Computed values

W in Im-3m, interstitial H, under 1 bar of H2, if no compound forms; r2SCAN+rVV10 on rescaled r2SCAN geometries; log₁₀ solubility of H (H/host atomic ratio) at 100 °C: -16.2; log₁₀ solubility of H (H/host atomic ratio) at 400 °C: -10.3; log₁₀ solubility of H (H/host atomic ratio) at 800 °C: -7.5